Simulation summary

1. Zr3CN2 [No. 164], uniaxial strain ε = +0.75% along [1-100]: PBEsol density of states within about 0.2 eV of the Fermi level 0.298 states/eV per atom, energy relative to the unstrained cell 0.794 meV/atom, uniaxial stress, positive in tension 2.964 GPa